Simulation summary

With DD-RSH-CAM, we obtain for the Ca_B defect in Al7BN8 (Cm, no. 8) (ordered phase of the alloy) (remark: this method missed its lab check on levels) a 300 K emission peak width (FWHM) for capture of a CBM electron by the 0 charge state of 0.65 eV.

With HSE06, we obtain for the Pt_Al defect in zinc-blende AlP an emission bandwidth at room temperature for hole capture by a center of charge -1 of 0.27 eV.

With DD-RSH-CAM, we obtain for the Cu_Si defect in zircon-type ZrSiO4 (remark: this method missed its lab check on levels) a 300 K emission peak width (FWHM) for capture of a CBM electron by the -1 charge state of 0.85 eV.

Calculations on the Sn_Cd defect in Mg3CdTe4 (P-43m, no. 215) (ordered phase of the alloy) with DD-RSH-CAM yield a 300 K emission peak width (FWHM) for capture of a CBM electron by the +1 charge state of 0.37 eV.

With HSE06, we obtain for Bi on Mg's site in MgZnSe2 (P-4m2) (an ordered alloy) (remark: a lower state may be missing) an emission bandwidth at room temperature for hole capture by a center of charge 0 of 0.49 eV.

With HSE06, we obtain for the Rh_Ga defect in α-Ga2O3 a 300 K emission peak width (FWHM) for capture of a CBM electron by the +1 charge state of 0.62 eV.

With DD-RSH-CAM, we obtain for the Au_i defect in alpha-quartz GeO2 (remark: a lower state may be missing; this method missed its lab check on levels) a 300 K emission peak width (FWHM) for capture of a CBM electron by the +2 charge state of 0.71 eV.

Calculations on the Sr_Al defect in GaAl7N8 (Cm, no. 8) (atomically ordered alloy, substitution at the 2a Wyckoff site, 4 neighbouring N atoms, average site–N distance 1.90 Å) with HSE06 (remark: a lower state may be missing; not checked against measurements) yield a 300 K emission peak width (FWHM) for capture of a CBM electron by the 0 charge state of 0.60 eV.